compound  space group  case  theory  outward relaxation of surface S atoms relative to the slab center [angstrom]
Ag₃AuS₂  R32, no. 155  (022̄1) facet, S termination above Ag  r2SCAN  0.30